Calculated properties

We ran PET-OMAD-S (machine-learned potential) on the (11-20) surface plane of SnSeTe (No. 156) (slab thickness = 8.3 Å) and found that its specific surface energy is 0.35 J m⁻².
When the (100) surface plane of dirubidium trisulfide (No. 36) (slab thickness = 3.7 Å) is calculated with PBE+D3(BJ) (remark: doubtful: it includes the strain energy of another functional's geometry), the specific surface energy is 0.37 J m⁻².
We ran PET-OMAD-S (machine-learned potential) on the (100) surface plane of LaIrGe3 (No. 107) (slab thickness = 6.6 Å) and found that its specific surface energy is 0.99 J m⁻².
When the (001) surface of Ca2VN3 (C2/c) (17.2 Å film) is calculated with GGA-PBEsol, the specific surface energy is 1.15 J m⁻².
We ran r²SCAN on the (11-20) surface plane of Ge2SiC (No. 156) (slab thickness = 3.5 Å) (remark: doubtful: it includes the strain energy of another functional's geometry) and found that its specific surface energy is 0.42 J m⁻².
In the lab, Ni (Fm-3m) shows a mean surface energy of 1.81 J/m² (solid at melting point). We ran LDA on the (0001) surface plane of hcp nickel (slab thickness = 4.0 Å) and found that its specific surface energy is 2.39 J m⁻².
When the (100) surface plane of ZrPtGe2 (No. 31) (slab thickness = 6.1 Å) is calculated with PET-OMat-S (machine-learned potential), the specific surface energy is 1.13 J m⁻².
We ran SevenNet-l3i5 (machine-learned potential) on the (100) surface plane of Zn2CdO3 (No. 36) (slab thickness = 15.4 Å) and found that its specific surface energy is 0.84 J m⁻².
We ran MEAM (force field) on the (001) surface plane of delta-titanium(III) nitride (slab thickness = 12.7 Å) and found that its specific surface energy is 1.30 J m⁻².
We ran GGA-PBEsol on the (001) surface plane of CoRu (No. 63) (slab thickness = 9.8 Å) and found that its specific surface energy is 3.09 J m⁻².
When the (11-20) surface plane of wurtzite cadmium monosulfide (No. 186) (slab thickness = 4.2 Å) is calculated with revPBE (remark: doubtful: it includes the strain energy of another functional's geometry), the specific surface energy is 0.28 J m⁻².
When the (10-10) surface of VN (P63/mmc) (9.5 Å film) is calculated with RPBE, the specific surface energy is 1.96 J m⁻².